Computed values

| Formula | Case | Method | Remark | Result |
|---|---|---|---|---|
| zinc blende Al0.67Sc0.33N with Ca on 18.8% of the cation sites and compensating vacancies on 6.25% of the N sites | stress-free, one quasi-random Al23Sc16Ca9N45 cell | r2SCAN+rVV10 | - | effective coordination number of Al 3.7; mean bond length of aluminum atoms 1.897 angstrom; effective coordination number of Sc 3.8; mean bond length of scandium atoms 2.084 angstrom; effective coordination number of Ca 3.3; mean bond length of calcium atoms 2.311 angstrom |
| boron-doped wurtzite Al0.75Sc0.25N (8.33% of cation sites) | (0001) film, 0% epitaxial strain, one Al32Sc12B4N48 SQS supercell | r2SCAN+rVV10 | - | effective coordination number of Al 3.9; mean bond length of aluminum atoms 1.897 angstrom; effective coordination number of B 2.9; mean bond length of boron atoms 1.507 angstrom; effective coordination number of Sc 4.0; mean bond length of scandium atoms 2.073 angstrom |
| layered hexagonal AlN (layers constrained to be planar) doped with 12.5% Be on the cation sublattice and charge-compensated by 4.17% vacancies on the N sublattice | stress-free, Al42Be6N46 SQS supercell, one configuration | r2SCAN+rVV10 | - | effective coordination number of Al 4.6; mean bond length of aluminum atoms 1.931 angstrom; effective coordination number of Be 3.2; mean bond length of beryllium atoms 1.772 angstrom; effective coordination number of N 4.5; mean bond length of nitrogen atoms 1.913 angstrom |
| Ca-doped wurtzite Al0.67Sc0.33N with 6.25% cation substitution and compensating N vacancies on 2.08% of N sites | stress-free, Al29Sc16Ca3N47 SQS supercell, one configuration | r2SCAN+rVV10 | - | effective coordination number of Al 3.9; mean bond length of aluminum atoms 1.906 angstrom; effective coordination number of Sc 4.0; mean bond length of scandium atoms 2.089 angstrom; effective coordination number of Ca 3.8; mean bond length of calcium atoms 2.297 angstrom |
| planar-constrained hexagonal h-AlN with 16.7% of the cations replaced by Zn and 8.33% by V | stress-free, Al36Zn8V4N48 SQS supercell, one configuration | r2SCAN+rVV10 | - | effective coordination number of Al 4.5; mean bond length of aluminum atoms 1.943 angstrom; effective coordination number of Zn 4.6; mean bond length of zinc atoms 2.052 angstrom; effective coordination number of V 4.2; mean bond length of vanadium atoms 1.884 angstrom |
| B3-type AlN with Dy at 4.17% cation-site occupancy | stress-free, Al46Dy2N48 SQS supercell, one configuration | r2SCAN+rVV10 | - | effective coordination number of Al 4.0; mean bond length of aluminum atoms 1.896 angstrom; effective coordination number of Dy 4.0; mean bond length of dysprosium atoms 2.177 angstrom; effective coordination number of N 3.9; mean bond length of nitrogen atoms 1.899 angstrom |
| Al-doped tetragonal (P42/nmc) HfO2 with Al on 6.25% of cation sites and compensating vacancies on 1.56% of O sites | in-plane cell vectors of the polar phase's (001) plane scaled by -3% biaxial strain, own orientation of lowest energy, one special quasi-random Hf30Al2O63 cell | r2SCAN+rVV10 | the tetragonal cell is distorted, and is tetragonal only on average | effective coordination number of Al 4.0; mean bond length of aluminum atoms 1.775 angstrom; effective coordination number of Hf 6.5; mean bond length of hafnium atoms 2.109 angstrom; effective coordination number of O 3.1; mean bond length of oxygen atoms 2.082 angstrom |
| wurtzite AlN with 12.5% Mg and 12.5% Hf on the cation sublattice | stress-free, Al36Mg6Hf6N48 SQS supercell, one configuration | r2SCAN+rVV10 | - | effective coordination number of Al 3.9; mean bond length of aluminum atoms 1.898 angstrom; effective coordination number of Hf 4.0; mean bond length of hafnium atoms 2.040 angstrom; effective coordination number of Mg 3.9; mean bond length of magnesium atoms 2.056 angstrom |
| cubic rocksalt (B1) Al0.83Sc0.17N with 16.7% indium substitution on the cation sublattice | stress-free, Al32Sc8In8N48 SQS supercell, one configuration | r2SCAN+rVV10 | - | effective coordination number of Al 5.7; mean bond length of aluminum atoms 2.063 angstrom; effective coordination number of Sc 5.9; mean bond length of scandium atoms 2.179 angstrom; effective coordination number of In 5.9; mean bond length of indium atoms 2.220 angstrom |
| planar-constrained hexagonal h-AlN with 4.17% of the cations replaced by Li and 8.33% by Ti | stress-free, Al42Ti4Li2N48 SQS supercell, one configuration | r2SCAN+rVV10 | - | effective coordination number of Al 4.7; mean bond length of aluminum atoms 1.947 angstrom; effective coordination number of Ti 4.7; mean bond length of titanium atoms 1.969 angstrom; effective coordination number of Li 4.8; mean bond length of lithium atoms 2.065 angstrom |
| B3 (zinc blende) Al0.75Sc0.25N containing 18.8 at.% substitutional Ca (cation-site basis) and 6.25% compensating V_N (N-site basis) | stress-free, Al27Sc12Ca9N45 SQS supercell, one configuration | r2SCAN+rVV10 | - | effective coordination number of Al 3.8; mean bond length of aluminum atoms 1.898 angstrom; effective coordination number of Sc 3.9; mean bond length of scandium atoms 2.080 angstrom; effective coordination number of Ca 3.3; mean bond length of calcium atoms 2.303 angstrom |
| gadolinium-doped wurtzite AlN (16.7% of cation sites) | (0001) film, +3% epitaxial strain, one Al40Gd8N48 SQS supercell | r2SCAN+rVV10 | - | effective coordination number of Al 3.9; mean bond length of aluminum atoms 1.934 angstrom; effective coordination number of Gd 4.2; mean bond length of gadolinium atoms 2.274 angstrom; effective coordination number of N 3.6; mean bond length of nitrogen atoms 1.951 angstrom |
| NaCl-type AlN with 25% Mg and 8.33% Mo substitution on the cation sublattice | stress-free, Al32Mg12Mo4N48 SQS supercell, one configuration | r2SCAN+rVV10 | - | effective coordination number of Al 5.8; mean bond length of aluminum atoms 2.036 angstrom; effective coordination number of Mg 5.9; mean bond length of magnesium atoms 2.133 angstrom; effective coordination number of Mo 5.2; mean bond length of molybdenum atoms 1.983 angstrom |
| wurtzite AlN with Ca on 25% of the cation sites and Ge on 25% of the cation sites | stress-free, one quasi-random Al24Ca12Ge12N48 cell | r2SCAN+rVV10 | - | effective coordination number of Al 3.8; mean bond length of aluminum atoms 1.903 angstrom; effective coordination number of Ca 4.1; mean bond length of calcium atoms 2.285 angstrom; effective coordination number of Ge 3.7; mean bond length of germanium atoms 1.870 angstrom |
| sphalerite-type AlN with Zn and Hf occupying 8.33% and 8.33% of the cation sublattice, respectively | stress-free, Al40Zn4Hf4N48 SQS supercell, one configuration | r2SCAN+rVV10 | - | effective coordination number of Al 4.0; mean bond length of aluminum atoms 1.895 angstrom; effective coordination number of Hf 4.0; mean bond length of hafnium atoms 2.029 angstrom; effective coordination number of Zn 4.0; mean bond length of zinc atoms 2.033 angstrom |
| wurtzite AlN with 4.17% B and 4.17% Gd on the cation sublattice | stress-free, Al44B2Gd2N48 SQS supercell, one configuration | r2SCAN+rVV10 | - | effective coordination number of Al 4.0; mean bond length of aluminum atoms 1.892 angstrom; effective coordination number of B 3.9; mean bond length of boron atoms 1.667 angstrom; effective coordination number of Gd 4.0; mean bond length of gadolinium atoms 2.197 angstrom |
| wurtzite AlN with 8.33% Mg and 8.33% Si on the cation sublattice | (0001) film, -2% epitaxial strain, one Al40Mg4Si4N48 SQS supercell | r2SCAN+rVV10 | - | effective coordination number of Al 3.9; mean bond length of aluminum atoms 1.867 angstrom; effective coordination number of Mg 4.0; mean bond length of magnesium atoms 2.000 angstrom; effective coordination number of Si 4.0; mean bond length of silicon atoms 1.765 angstrom |
| wurtzite AlN with Zn on 12.5% of the cation sites and Sn on 12.5% of the cation sites | stress-free, one quasi-random Al36Zn6Sn6N48 cell | r2SCAN+rVV10 | - | effective coordination number of Al 3.9; mean bond length of aluminum atoms 1.895 angstrom; effective coordination number of Sn 4.0; mean bond length of tin atoms 2.045 angstrom; effective coordination number of Zn 3.9; mean bond length of zinc atoms 2.029 angstrom |
| layered hexagonal Al0.67Sc0.33N alloyed with Ga (8.33% of the cation sublattice), flat layers imposed | film constrained in plane to the (0001) net of the wurtzite phase, equibiaxial strain -2%, alloy modeled by one Al28Sc16Ga4N48 SQS | r2SCAN+rVV10 | - | effective coordination number of Al 3.2; mean bond length of aluminum atoms 1.807 angstrom; effective coordination number of Sc 4.0; mean bond length of scandium atoms 2.007 angstrom; effective coordination number of Ga 3.1; mean bond length of gallium atoms 1.823 angstrom |
| w-AlN with 8.33% Y on the cation sublattice, ordered as complete columns parallel to c | σ = 0, Al44Y4N48 supercell | r2SCAN+rVV10 | - | effective coordination number of Al 4.0; mean bond length of aluminum atoms 1.897 angstrom; effective coordination number of Y 4.2; mean bond length of yttrium atoms 2.228 angstrom; effective coordination number of N 3.8; mean bond length of nitrogen atoms 1.903 angstrom |
| polar orthorhombic (Pca21) HfO2 with Al on 6.25% of the cation sites, Ce on 3.12% of the cation sites and compensating vacancies on 1.56% of the O sites | stress-free, one quasi-random Hf29Al2CeO63 cell | r2SCAN+rVV10 | - | effective coordination number of Al 5.7; mean bond length of aluminum atoms 1.955 angstrom; effective coordination number of Hf 6.6; mean bond length of hafnium atoms 2.123 angstrom; effective coordination number of Ce 5.8; mean bond length of cerium atoms 2.239 angstrom |
| perovskite LaAlO3 | (111) film at 0% biaxial strain, space group C2/c | r2SCAN+rVV10 | not checked against measurements; its symmetry isn't settled | effective coordination number of Al 6; maximum aluminum offset with respect to its site in the ideal structure 0.00 angstrom; maximum oxygen offset with respect to its site in the ideal structure 0.18 angstrom |
| cubic rocksalt (B1) Al0.75Sc0.25N with 16.7% gadolinium substitution on the cation sublattice | stress-free, Al28Sc12Gd8N48 SQS supercell, one configuration | r2SCAN+rVV10 | - | effective coordination number of Al 5.2; mean bond length of aluminum atoms 2.067 angstrom; effective coordination number of Sc 5.7; mean bond length of scandium atoms 2.199 angstrom; effective coordination number of Gd 5.7; mean bond length of gadolinium atoms 2.334 angstrom |
| wurtzite AlN with Y on 41.7% of the cation sites | stress-free, one quasi-random Al28Y20N48 cell | r2SCAN+rVV10 | - | effective coordination number of Al 3.9; mean bond length of aluminum atoms 1.929 angstrom; effective coordination number of Y 4.0; mean bond length of yttrium atoms 2.234 angstrom; effective coordination number of N 3.4; mean bond length of nitrogen atoms 1.995 angstrom |